| Crystal | Symmetry | System | Functional | Remark | Result |
|---|---|---|---|---|---|
| oxidative attack of H2O2 together with HCl on the Si–Si bond of the silicon model cluster SiHF2-SiH3 in water | - | nonconcerted oxidation, 3 additional explicit H₂O, 1 M preformed etchant complex | r²SCAN-D4/SMD//B3LYP-D4 | this method missed its lab check | free energy of activation ΔG_act (25 °C, max. rise from reactants or any prior minimum) 37.5 kJ/mol; lg(k/s⁻¹) per bond from Eyring theory at 25 °C and c(preassociated etchant) = 1 mol/L 6.2 |
| vapor-phase oxidative addition Rh(Me-amd)(CO)2 + Cl2 ⟶ Rh(Me-amd)Cl2(CO)2 | - | Me-amd: N,N'-dimethylacetamidinate | PBE0-D3(BJ)//ωB97X-D3(BJ) | the same calculation in ωB97M-V missed its lab check on transition metals' reaction enthalpies; a species has a lower, rearranged form; the path may end in a higher isomer of the product | ΔH of reaction at 298 K -203.1 kJ/mol |
| OH-terminated amorphous HfO2 (6.7 OH nm⁻²) | - | surface Hf atom (bonded to 6 O, and to O of the adsorbate; 3.3 Å below the adsorbate-free surface's top heavy atom; one of 2 alike) beside intact adsorbed Ti(OMe)4, surface coverage 0.84 nm⁻² | PBEsol ΔSCF on r²SCAN+rVV10 geometries | its lab check passed, but had no case like this; one small patch, and a learned potential made the glass; a bond of the surface opens; less sure for a transition metal in a compound | Hf 4f7/2 CLS relative to the substrate component -0.04 eV |
| the reaction H2* + Cl* → HCl* + H* on Ni/Si-terminated NiSi(111) precovered with 6.9 Cl per nm² | - | 1.16 nm² cell | rev-vdW-DF2 | this method missed its lab check on clean surfaces' barriers; the layer rearranges into a higher form than its reference, and a lower one may exist | E_a relative to separately adsorbed reactants 0.93 eV; reverse barrier height, E_b,rev, from products at infinite separation on the surface 0.38 eV |
| amorphous indium gallium oxide with an atomic In:Ga ratio of 1:2 | - | Ga atom (bonded to 5 O; 3.83 Å from the defect) at an O vacancy with one H 2.3 Å away (charge -1; as H on metal; the missing O was bonded to 1 In and 3 Ga; the metals nearest to the vacant site are Ga at 1.6 Å, Ga at 1.7 Å, Ga at 2.3 Å, In at 2.7 Å and Ga at 3.3 Å) | r2SCAN | not checked against measurements; a learned potential made the glass; metals trap two of the electrons, and in HSE06 such forms are almost never as stable as charge +1; without the cell's charged background, about 0.2 eV higher per unit of positive charge; with the core hole its sign may differ | initial-state chemical shift of the Ga 1s binding energy from its mean in the defect-free film -0.01 eV; defect-induced initial-state shift in the Ga 1s binding energy of the same atom 0.06 eV |
| diamond cubic Si | Fd-3m | Ga on Si's site next to Ga on Si's site, net spin 1 μB at charge -1 and 0 μB at charge -2 | DD-r²SCAN | the pair isn't bound at some charges; such values missed their lab check | relaxation energy in charge state -1, from the equilibrium geometry of charge state -2 0.19 eV; Huang–Rhys factor in charge state -1, starting from the geometry of charge state -2 8.0; effective harmonic phonon energy of the q = -1 potential energy curve in the -1/-2 configuration coordinate diagram 24 meV; relaxation energy in charge state -2, from the equilibrium geometry of charge state -1 0.22 eV; Huang–Rhys factor in charge state -2, starting from the geometry of charge state -1 7.6; effective harmonic phonon energy of the q = -2 potential energy curve in the -1/-2 configuration coordinate diagram 29 meV |
| α-cristobalite SiO2(101) with 4.9 single silanols per nm² | - | reaction Zr-O-H* + InMe3 → Zr-O-InMe2* + CH4 (next cycle's ligand exchange; following O-H* + ZrCl4 → O-ZrCl3* + HCl and then O-ZrCl3* + H2O → O-ZrCl2(OH)* + HCl and then O-ZrCl2(OH)* + H2O → O-ZrCl(OH)2* + HCl and then O-ZrCl(OH)2* + H2O → O-Zr(OH)3* + HCl; the grafted Zr is bonded to one O and one OH of the surface), 1.63 nm² cell | transition-state theory on HSE06-D3(BJ)//r²SCAN+rVV10 | r2SCAN+rVV10 missed its lab check on barriers | log10 of the reaction rate per free site (s⁻¹) from the gas phase at 1 Torr and 100 °C 3.9; log10 of the reaction rate per free site (s⁻¹) from the gas phase at 1 Torr and 200 °C 2.9; log10 of the reaction rate per free site (s⁻¹) from the gas phase at 1 Torr and 300 °C 2.2; log10 of the reaction rate per free site (s⁻¹) from the gas phase at 1 Torr and 400 °C 1.8; base-10 log of the elementary-step rate constant, in s⁻¹, from the adsorbed initial state at 100 °C 4.6; base-10 log of the elementary-step rate constant, in s⁻¹, from the adsorbed initial state at 200 °C 6.0 |
| amorphous gallium zinc oxide with an atomic Ga:Zn ratio of 5:1 | - | O atom (bonded to 3 Ga at 1.86 to 1.94 Å), no defects, quench #3 | HSE06 on r²SCAN geometries | such values missed their lab check; a learned potential made the glass; the sign means little, as η is near 1 | C_Q(¹⁷O) 5.31 MHz |
| reaction Ru(hfac)2(CO)2* + O* → Ru(hfac)2(CO)* + CO2* on Ru(0001) | - | hfac: hexafluoroacetylacetonate | rev-vdW-DF2 | a lower path, on which other bonds change too, may exist | stretched Ru-C bond length in the TS geometry (bond breaking) 2.14 angstrom; carbon-oxygen distance in the activated complex (bond being formed) 1.66 angstrom; magnitude of the TS imaginary frequency with the slab atoms held fixed 380 cm-1; net adsorbate charge at the transition state from Bader analysis -2.10 e; change in forward activation energy on including zero-point energy 0.02 eV |
| bare AlAs(110) | - | reaction GaCl(g) → GaCl* (adsorption of a growth species), 1.36 nm² supercell | r²SCAN+rVV10 | not checked against measurements | E_ad (negative if bound) -1.81 eV |
| hydroxylated MgO(111) surface with 13.1 bridging OH groups per nm² | - | O atom (in C5H7O2, which has no bond to the surface; bonded to C; accepting 2 H bonds from O; one of 2 alike) of reacted acetylacetone (enol) (split into C5H7O2 (with no bond to the surface) and H (on O)), surface coverage 1.09 nm⁻² | r²SCAN on r²SCAN+rVV10 geometries | other products may be lower | ground-state QTAIM charge of O -1.24 e; Q_Bader of O (final state, incl. core-hole charge) -0.74 e; screening electrons gained by the adsorbate with the core hole (Bader count, which overstates charge transfer) 0.11; initial-state O 1s CLS range over like atoms (max − min) 0.07 eV |
| protolytic elimination of HCl from HfCl2I2 + HI to form HfClI3 in the gas phase | - | - | PW6B95-D3(BJ)//ωB97X-D3(BJ) | the same calculation in ωB97M-V missed its lab check on activation energies | singlet TS enthalpy relative to isolated reactants (T = 298 K) 32.5 kJ/mol |
| aqueous cleavage of the Si-Si bond of SiF3-SiH2CH3 (a cluster model of carbon-doped silicon) by F⁻ | - | 1 M etchant, 3 more waters treated explicitly, associative channel | DLPNO-CCSD(T)/CBS//B3LYP-D4 plus ωB97M-V/SMD solvation | this method missed its lab check; the change with temperature is unreliable | log10(k_Eyring/s⁻¹) per bond at 80 °C with 1 mol/L etchant -3.3 |
| O at an interstitial site in amorphous In-Ga oxide (In:Ga = 1:5 at. ratio) | - | site where the 0 charge state forms a peroxide anion, each O coordinated to two Ga, at 2.00 and 2.09 Å for one O and 1.87 and 1.99 Å for the other | r2SCAN | a learned potential made the glass; not checked against measurements, and a related check on crystals missed; a single hole may be bound too weakly; one site in one model | (−1/−2) defect level below the bottom of the conduction band 1.49 eV; (−1/−2) defect level above the top of the valence band 0.60 eV |
| pristine aluminum (111) substrate | - | F atom (bonded to Al of the surface) of reacted ClF3 (split into Cl (on Al) and 3 × F (on Al)), surface coverage 0.91 nm⁻² | r²SCAN on r²SCAN+rVV10 geometries | other products may be lower | ground-state QTAIM charge of F -0.85 e; Q_Bader of F (final state, incl. core-hole charge) -0.03 e; screening electrons gained by the adsorbate with the core hole (Bader count, which overstates charge transfer) 0.28 |
| beta-Si3N4 | P63/m | Pb on Si's site, charge -1, spin 1/2, about Cs symmetry, nucleus: Si with 4 N at 1.66 to 1.77 Å, 3.08 Å from the atom with the most spin, mean of 2 alike | PBEsol on HSE06 geometries | this charge is never the stable one | spin density integrated over the atom's Voronoi cell 0.009 electrons |
| rs-AlN with 8.33 cation% Be and 8.33 cation% Zr | - | zero pressure, one Al40Be4Zr4N48 SQS | r²SCAN+rVV10 | not checked against measurements | a 4.097 angstrom |
| reaction Al(C2H5)2(Cp)* → Al(C2H5)2* + (Cp)* on Al-terminated Ni2Al3(10-11) | - | - | harmonic transition-state theory on optB88-vdW//rev-vdW-DF2 | the same calculation in rev-vdW-DF2 missed its lab check on barriers; the barrier may be too low, as DFT didn't follow the whole path | log10 of the reverse rate coefficient in s⁻¹ per surface site at 300 °C, for unit coverages of the reacting species 5.0; log₁₀ of the surface reaction probability per collision from the gas phase at 300 °C 0.0 |
| 4H-carborundum | P6_3mc | Mg_Si–C_i complex, 4H polytype, charge +1, spin 1/2, on the quasi-cubic site of Si, about Cs symmetry, nucleus: C with 4 Si at 1.88 to 1.89 Å, 4.14 Å from the atom with the most spin | PBEsol on HSE06 geometries | - | A_iso(¹³C) 19.5 MHz; dipolar ¹³C hyperfine coupling constant T (A∥ = a_iso + 2T) 3.62 MHz; spin density integrated over the atom's Voronoi cell 0.035 electrons |
| monoclinic (P21/c) ZrO2 with Ba on 3.12% of the cation sites and W on 3.12% of the cation sites | - | stress-free, one quasi-random Zr30BaWO64 cell | r2SCAN | not checked against measurements | ΔE vs. Pca2_1 -35.7 meV per formula unit |
| the gas-phase ligand exchange MoCp2Cl2 + BH3 → MoHCp2Cl + BH2Cl | - | - | ωB97M-V//ωB97X-D3(BJ) | - | Eckart tunnelling factor κ at 100 °C for the highest TS 1.2; Eckart tunnelling factor κ at 200 °C for the highest TS 1.1; Eckart tunnelling factor κ at 300 °C for the highest TS 1.1; Eckart tunnelling factor κ at 400 °C for the highest TS 1.1 |
| alpha-Al2O3 | R-3c | C on O's site next to Ga on Al's site, charge +1, spin 1/2, about C1 symmetry, nucleus: O with 1 C at 1.52 Å and 3 Al at 1.86 to 2.08 Å, 1.52 Å from the atom with the most spin | r²SCAN on HSE06 geometries | this charge is never the stable one; in a test radical the isotropic part was over 25% off the all-electron value | ¹⁷O hyperfine coupling (A_xx + A_yy + A_zz)/3 -12.9 MHz; anisotropic ¹⁷O hyperfine coupling constant b (A∥ = a + 2b) -7.46 MHz |
| pristine InP(110) surface | - | reaction Ti(NMe2)4 → Ti(NMe2)3* + NMe2* (dissociative adsorption), 1.47 nm² surface cell | r²SCAN+rVV10 | this method missed its lab check on barriers; a higher saddle may lie on the way; the saddle covers only a later part of the step; the saddle covers only part of the step; the saddle may be that of another motion | E_a,rev 0.06 eV |
| cleavage of SiH3N(CH3)2* into SiH2N(CH3)2* + H* on a CoSi2(111) slab terminated by Si and pre-covered by 1.3 diisopropylacetamidinate per nm² | - | 1.49 nm² cell, iPr-amd: N,N'-diisopropylacetamidinate | harmonic transition-state theory on r²SCAN+rVV10//rev-vdW-DF2 | the same calculation in rev-vdW-DF2 missed its lab check on clean surfaces' barriers; any barrier to entering the layer is left out; may be too fast, as any rise to the separated fragments isn't counted | log10(reaction probability per collision from the gas) at 300 °C, site blocking by the layer ignored -5.8 |
| reaction Si3H8* → SiH3SiH2* + SiH3* on Si-terminated IrSi(011) (axes b < a < c) precovered with 5.1 F per nm² | - | surface cell area 1.57 nm² | optB88-vdW//rev-vdW-DF2 | the same calculation in rev-vdW-DF2 missed its lab check on clean surfaces' barriers; an adsorbed state may be short-lived; it may split as it lands; the surface itself rearranges; only an estimate, as no saddle converged; further bonds break past the saddle | activation energy from the adsorbed reactant 0.50 eV |
| otherwise adsorbate-free InSb(110) surface | - | reaction AsH3(g) + Cl* → AsH2* + HCl(g) (exchange with a surface group; the molecule's H atom bonds to the surface group's Cl atom, and the rest of the molecule stays on the surface) at a surface In atom, co-adsorbed H on an adjacent Sb, slab supercell with 1.80 nm² surface area per side | r²SCAN+rVV10 | not checked against measurements | E_ads before reaction (negative = bound) -0.67 eV; reaction energy after desorption of the gaseous product, relative to the separated reactants 0.54 eV; pre-desorption reaction energy, from separated reactants to adsorbed products 0.33 eV; energy required to desorb the gaseous product 0.21 eV |
| clean GaN(10-10) | - | ordered monolayer of the phosphonic acid C6H7O3P (R-PO(OH)2 → RPO3H* + H*, R = phenyl, H* on a surface anion), 2.43 molecules/nm², 2 per cell | BEEF-vdW on rev-vdW-DF2 geometries | this kind of calculation missed its lab check; such changes were mostly too negative; protons moved, so the layer isn't quite the equation's product | WF shift vs. uncoated substrate (flat-band vacuum-level step) 0.62 eV |
| amorphous indium zinc oxide with an atomic In:Zn ratio of 2:1 | - | Zn atom (bonded to 4 O and 1 H; to 5 O without the defect; 2.14 Å from the defect) at an O vacancy holding one H (charge +1; as H on metal; the missing O was bonded to 2 In and 2 Zn; nearest metals Zn at 2.2 Å, Zn at 2.3 Å, In at 2.3 Å, In at 2.6 Å and In at 3.0 Å) | HSE06 on r²SCAN geometries | such values missed their lab check; a learned potential made the glass | ⁶⁷Zn NMR quadrupolar coupling parameter C_Q 18.8 MHz |
| rock-salt MgO with 1 B for Mg and 1 N for O in 16 formula units | - | lowest arrangement found, stress-free, space group Cm, pseudocubic axes a ≤ b ≤ c | PBEsol | not checked against measurements; includes local shifts around the defects | site-averaged Mg polar displacement δ_a 0.020 angstrom; mean Mg polar displacement ⟨u_b⟩ 0.036 angstrom; mean polar off-centring of magnesium along the c axis 0.036 angstrom; ionic dipole moment per unit volume from formal charges 24.6 μC cm⁻² |
| CH3OH(ads) → CH3O(ads) + H(ads) on acetylacetonate-covered Mo(110) (2.3 ligands/nm²) | - | 1.75 nm² cell, acac: acetylacetonate | RPBE//rev-vdW-DF2 | not checked against measurements; the layer has a lower arrangement that the search missed | reaction energy relative to isolated adsorbed species, without coadsorbate interactions -1.03 eV |
| tetragonal Hf0.5Zr0.5O2 in P42/nmc with Sr at 3.12% of the cation sites, compensating O vacancies at 1.56% and non-compensating O vacancies at 3.12% of the O sites | - | zero pressure, one Zr16Hf15SrO61 SQS | HSE06 | not checked against measurements; the tetragonal cell is distorted, and is tetragonal only on average | tr(ε_∞)/3 4.88 |
| β-gallia | C2/m | Be_Ga–Be_Ga complex, charge -1, spin 1/2, on the Ga site with 4 O at a mean 1.84 Å and the Ga site with 4 O at a mean 1.84 Å, about Cs symmetry, nucleus: O with 3 Ga at 1.84 to 1.94 Å, 2.64 Å from the atom with the most spin | HSE06 | - | ¹⁷O hyperfine coupling (A_xx + A_yy + A_zz)/3 -14.5 MHz; anisotropic ¹⁷O hyperfine coupling constant b (A∥ = a + 2b) -10.5 MHz; ¹⁷O nuclear quadrupole coupling e²Qq/h 5.19 MHz; quadrupole asymmetry parameter 0.03; spin density integrated over the atom's Voronoi cell 0.057 electrons; PAW-sphere s spin population of the atom 0.002 electrons |